DFT results

second transition structure along the aqueous reaction pathway for F⁻-mediated Si–O scission in SiO2 modeled as a Si(OSiH3)(OH)2-OSiH3 cluster, 3 further explicit waters, etchant at 1 mol/L, associative path; at this point: Si-O breaks; B3LYP-D4/C-PCM; interatomic distance r(Si-O) for the bond to the departing group 2.429 Å; unsigned wavenumber of the imaginary mode 113 cm-1
the first transition state in the aqueous cleavage of the Si-O bond of SiH2(OH)-OSiH3 (a cluster model of hydrogen silsesquioxane) by water, 3 further explicit waters, in pure water, associative path; at this point: Si-O forms and 2 H transfers; B3LYP-D4/C-PCM; interatomic distance r(Si-O) for the bond to the departing group 1.792 Å; unsigned wavenumber of the imaginary mode 711 cm-1; d(Si–O) of the forming bond 1.830 Å; entering group–reaction centre–leaving group angle 177 °
second intermediate in the aqueous cleavage of the Si-O bond of SiF3-OAs(OH)2 (a cluster model of arsenic-doped oxide) by F⁻, 3 further explicit waters, etchant at 1 mol/L, associative path; at this point: adduct; B3LYP-D4/C-PCM; interatomic distance r(Si-O) for the bond to the departing group 1.767 Å
third transition state in the aqueous cleavage of the Si-O bond of Si(OH)2F-OSiH3 (a cluster model of SiO2) by water, 3 further explicit waters, in pure water, associative path; at this point: H transfer; B3LYP-D4/C-PCM; interatomic distance r(Si-O) for the bond to the departing group 1.823 Å; unsigned wavenumber of the imaginary mode 529 cm-1
reactant complex (RC) for Si(CH3)3(OCH3) + HOSiH2OSiH2OH → Si(CH3)3(OSiH2OSiH2OH) + CH3OH in the gas phase, singlet; path: proton relay through the neighboring OH; second reactant: a molecular model of a pair of neighbouring silanols; surface modeled: silica; ωB97X-D3(BJ); Si-O bond length (bond that breaks during the reaction) 1.69 Å; bond order (Mayer) of the Si–O bond broken on going from reactants to products 0.90; H-O bond length (bond that breaks during the reaction) 0.97 Å; d(Si–O) for the bond formed by the reaction 3.56 Å; Si-O Mayer bond order (bond formed by the reaction) 0.04; H–O distance for the shorter bond formed in the reaction 1.84 Å
first intermediate in Si–O bond rupture by aqueous H2PO4⁻ attack on a Si(OH)2F–OSiH3 cluster representing SiO2, 3 further explicit waters, etchant at 1 mol/L, associative path; at this point: adduct; B3LYP-D4/C-PCM; interatomic distance r(Si-O) for the bond to the departing group 1.660 Å
third intermediate in the aqueous cleavage of the Si-O bond of Si(OSiH3)F2-OSiH3 (a cluster model of SiO2) by water (helped by ethylenediamine), 3 further explicit waters, etchant at 1 mol/L, associative path; at this point: adduct; B3LYP-D4/C-PCM; interatomic distance r(Si-O) for the bond to the departing group 1.669 Å
the first transition state in the aqueous cleavage of the Si-O bond of Si(OH)F2-OSiH3 (a cluster model of SiO2) by HF2⁻, 2 further explicit waters, etchant at 1 mol/L, associative path; at this point: Si-F forms; B3LYP-D4/C-PCM; interatomic distance r(Si-O) for the bond to the departing group 1.618 Å; unsigned wavenumber of the imaginary mode 152 cm-1; d(Si–F) of the forming bond 2.302 Å; entering group–reaction centre–leaving group angle 81 °